First-principles data

| compound | symmetry | system | functional | remark | ΔE<sub>f</sub> [eV] |
|---|---|---|---|---|---|
| SnRhIrLaP | P4/nmm | neutral Sn antisite on the Rh site (Sn<sub>Rh</sub>), relative to the pure elements, supercell of 30 atoms | SevenNet-0 (machine-learned potential) | - | 1.84 |
| Al<sub>2</sub>GaPSb<sub>2</sub> | P3m1 | neutral Ga interstitial (Ga<sub>i</sub>), relative to the pure elements, supercell of 54 atoms | DFT-PBEsol | doubtful: it includes the strain energy of another functional's geometry | 1.15 |
| Cu<sub>3</sub>PdPt<sub>2</sub> | P4/mmm | neutral Cu vacancy (V<sub>Cu</sub>) (next to 4 Cu, 4 Pd and 4 Pt), relative to the pure elements, supercell of 54 atoms | GAM | doubtful: it includes the strain energy of another functional's geometry | 1.44 |
| Ga<sub>13</sub>Mg<sub>3</sub> | Amm2 | neutral Mg vacancy (V<sub>Mg</sub>) (next to 10 Ga and 2 Mg), 32-atom cell, Mg-rich growth conditions | DFT-PBEsol | - | 0.55 |
| Ga<sub>2</sub>MgTe<sub>4</sub> | R-3m | neutral Mg antisite on the Te site (Mg<sub>Te</sub>) (4-fold site), relative to the pure elements, supercell of 28 atoms | HSE06+D3(BJ) | doubtful: it includes the strain energy of another functional's geometry | 2.58 |
| ZnSn<sub>7</sub>O<sub>8</sub> | Amm2 | neutral Sn vacancy (V<sub>Sn</sub>) (site 5 of 5), relative to the pure elements, supercell of 32 atoms | rVV10 | - | 3.31 |
| orthorhombic CaH<sub>2</sub> | - | neutral Ca vacancy (V<sub>Ca</sub>), 24-atom cell, Ca-rich growth conditions | DFT (r2SCAN) | - | 4.10 |
| NiPtCo<sub>2</sub>Fe<sub>4</sub> | P4/mmm | neutral Ni vacancy (V<sub>Ni</sub>), relative to the pure elements, supercell of 32 atoms | DFT-PBEsol | - | 2.29 |
| Al<sub>3</sub>Ga<sub>7</sub> | P-1 | neutral O interstitial (O<sub>i</sub>), 30-atom cell, Ga-rich growth conditions | vdW-DF2 | doubtful: it includes the strain energy of another functional's geometry | -3.00 |
| Nb<sub>15</sub>Ta | Cmmm | neutral Nb vacancy (V<sub>Nb</sub>) (site 4 of 7), 32-atom cell, Nb-rich growth conditions | vdW-DF3-opt2 | doubtful: it includes the strain energy of another functional's geometry | 3.08 |
| NbTiCAs | P-3m1 | neutral C antisite on the Ti site (C<sub>Ti</sub>), relative to the pure elements, supercell of 32 atoms | DFT-PBEsol | - | 6.95 |
| Zn<sub>3</sub>Au<sub>2</sub>Rh | P4/mmm | neutral Au antisite on the Rh site (Au<sub>Rh</sub>), relative to the pure elements, supercell of 24 atoms | PET-OMAD-S (machine-learned potential) | - | 0.45 |